Ag2TeS [C2, #5] / DFT-r2SCAN / energy width ΔE of the hyperbolic window 0.42 eV / average interband ε₂ between 800 and 2500 nm 17
Pt3Mg3Sc [Cmmm, #65] / DFT-r2SCAN / energy width ΔE of the hyperbolic window 0.00 eV / average interband ε₂ between 800 and 2500 nm 38
Pt4Sr2Si3Sb [P-4m2, #115] / DFT-r2SCAN / energy width ΔE of the hyperbolic window 0.00 eV / average interband ε₂ between 800 and 2500 nm 31
Y3Pt5Cu2 [P4/mbm] / DFT-r2SCAN / energy width ΔE of the hyperbolic window 0.00 eV / average interband ε₂ between 800 and 2500 nm 46
Zn2Pd2Ba [I4/mmm, #139] / DFT-r2SCAN / energy width ΔE of the hyperbolic window 0.00 eV / average interband ε₂ between 800 and 2500 nm 27
Ta14NbRu [Cmmm] / DFT-r2SCAN / energy width ΔE of the hyperbolic window 0.00 eV / average interband ε₂ between 800 and 2500 nm 33
Ag6Pt5 [C2/m, #12] / DFT-r2SCAN / energy width ΔE of the hyperbolic window 0.00 eV / average interband ε₂ between 800 and 2500 nm 37
In2Pd3Ca [P63/mmc, #194] / DFT-r2SCAN / energy width ΔE of the hyperbolic window 0.00 eV / average interband ε₂ between 800 and 2500 nm 30
Sn12GaCa3 [P4/mmm, #123] / DFT-r2SCAN / energy width ΔE of the hyperbolic window 0.00 eV / average interband ε₂ between 800 and 2500 nm 116
Mg2YLa5 [I4/mmm, #139] / DFT-r2SCAN / energy width ΔE of the hyperbolic window 0.00 eV / average interband ε₂ between 800 and 2500 nm 47
Ti8C3P2N3 [P-3m1, #164] / DFT-r2SCAN / energy width ΔE of the hyperbolic window 0.00 eV / average interband ε₂ between 800 and 2500 nm 46
Bi2In4Mg [Cmmm, #65] / r²SCAN+rVV10 / energy width ΔE of the hyperbolic window 0.00 eV / average interband ε₂ between 800 and 2500 nm 43
Sn3In3La2 [Pmmm, #47] / DFT-r2SCAN / energy width ΔE of the hyperbolic window 0.00 eV / average interband ε₂ between 800 and 2500 nm 51
InRh5YAs2 [P4/mmm, #123] / DFT-r2SCAN / energy width ΔE of the hyperbolic window 0.00 eV / average interband ε₂ between 800 and 2500 nm 42
Rh4HfMg3 [P4/mmm, #123] / DFT-r2SCAN / energy width ΔE of the hyperbolic window 0.00 eV / average interband ε₂ between 800 and 2500 nm 29
PdTeSe [Pmn21, #31] / DFT-r2SCAN / energy width ΔE of the hyperbolic window 0.00 eV / average interband ε₂ between 800 and 2500 nm 37
SnRh4Sc5 [P4/mmm, #123] / DFT-r2SCAN / energy width ΔE of the hyperbolic window 0.00 eV / average interband ε₂ between 800 and 2500 nm 46
IrTe2S6 [C2/m, #12] / r²SCAN+rVV10 / energy width ΔE of the hyperbolic window 0.08 eV / average interband ε₂ between 800 and 2500 nm 7.3
Pd5Sr2As4 [Fmmm, #69] / DFT-r2SCAN / energy width ΔE of the hyperbolic window 0.00 eV / average interband ε₂ between 800 and 2500 nm 31
HfAuZn2 [P4/mmm] / DFT-r2SCAN / energy width ΔE of the hyperbolic window 0.00 eV / average interband ε₂ between 800 and 2500 nm 26
AlCo6Si [P4/mmm, #123] / DFT-r2SCAN / energy width ΔE of the hyperbolic window 0.00 eV / average interband ε₂ between 800 and 2500 nm 20
Sn2In4Ba [Cmmm, #65] / DFT-r2SCAN / energy width ΔE of the hyperbolic window 0.00 eV / average interband ε₂ between 800 and 2500 nm 54
In2NiBa [Cmcm, #63] / DFT-r2SCAN / energy width ΔE of the hyperbolic window 0.00 eV / average interband ε₂ between 800 and 2500 nm 33
Ag2PdMg4 [R-3m, #166] / DFT-r2SCAN / energy width ΔE of the hyperbolic window 0.00 eV / average interband ε₂ between 800 and 2500 nm 40
PuNi3-type Fe3Gd / DFT-r2SCAN / energy width ΔE of the hyperbolic window 0.00 eV / average interband ε₂ between 800 and 2500 nm 38
Ni10DySi2 [P4/nmm, #129] / DFT-r2SCAN / energy width ΔE of the hyperbolic window 0.00 eV / average interband ε₂ between 800 and 2500 nm 50
Bi2ZrF11 [Ibam] / DFT-r2SCAN / energy width ΔE of the hyperbolic window 0.54 eV / average interband ε₂ between 800 and 2500 nm 2.6
Au2Pd8Se [Imm2, #44] / DFT-r2SCAN / energy width ΔE of the hyperbolic window 0.00 eV / average interband ε₂ between 800 and 2500 nm 54
Hf4SrS8 [C2/m, #12] / r²SCAN+rVV10 / energy width ΔE of the hyperbolic window 1.13 eV / average interband ε₂ between 800 and 2500 nm 0.48
Pd4ZnIn3 [P4/mmm] / DFT-r2SCAN / energy width ΔE of the hyperbolic window 0.00 eV / average interband ε₂ between 800 and 2500 nm 16
Y2PtAu3 [Pmm2] / DFT-r2SCAN / energy width ΔE of the hyperbolic window 0.00 eV / average interband ε₂ between 800 and 2500 nm 29
Cu17Ca2 [R-3m, #166] / DFT-r2SCAN / energy width ΔE of the hyperbolic window 0.00 eV / average interband ε₂ between 800 and 2500 nm 35